Simulation summary

W4SeTe7 (P3m1, no. 156), -1% strain applied along the [1-100] axis | rev-vdW-DF2 (remark: doubtful) | electron effective mass: 0.46 m_e
Ga3PAs2 (P3m1, no. 156), -1% strain applied along the [1-100] axis | optB88-vdW | electron effective mass: 0.08 m_e
cubic Pb2MgTeO6, ε_biax = +1.5% in the (001) plane | DFT (r2SCAN) | electron effective mass: 0.49 m_e
SnGeSi2O8 (P1, no. 1) | GLLB-SC | electron effective mass: 0.82 m_e
Zn2SeTe (P3m1) | DFT-PBE | electron effective mass: 0.08 m_e
NaK2AsCl6 (Fm-3m, no. 225), under an applied pressure of 2 GPa | PBE+rVV10L | electron effective mass: 0.51 m_e
MgGeN2 (P21/c) | DFT-PBEsol | electron effective mass: 0.25 m_e
Cs2NaLaCl6 (P4/mmm), at 2 GPa | DFT (r2SCAN) | electron effective mass: 1.80 m_e
CdI2-type HfS2 | DFT (LDA) | electron effective mass: 0.48 m_e
SrTi2SnO6 (P4/mmm) | mBJ (remark: doubtful) | electron effective mass: 0.80 m_e
rock-salt LiCl (Fm-3m), +1.6% biaxial strain in the (110) plane | DFT-PBE | electron effective mass: 0.47 m_e
MgGeSn2O6 (R3) | mBJ | electron effective mass: 0.87 m_e
InAg7O4 (P2/m) | DFT-PBE | electron effective mass: 0.68 m_e
SnBaS2 (P2_1/c, no. 14), uniaxial strain ∥ [010]: +2%, transverse dimensions constant | DFT-PBEsol | electron effective mass: 0.62 m_e
BaTiO3 (C2221), +1.6% biaxial strain in the (001) plane | DFT-PBEsol | electron effective mass: 0.74 m_e [measured: unstrained BaTiO3 (phase not stated): electron mass = 10 m_e (smallest effective mass, slightly oxygen-deficient)]
SnSi4C5 (Imm2, no. 44), ε_biax = +0.5% in the (001) plane | DFT (LDA) (remark: doubtful) | electron effective mass: 0.30 m_e